Computed values

orthorhombic Cd₂Te₃Zn (space group Imm2); a photodiode's simulation (drift-diffusion, with HSE06's gap and carriers and r2SCAN+rVV10's spectrum); quantum efficiency at 850 nm: 0.00 %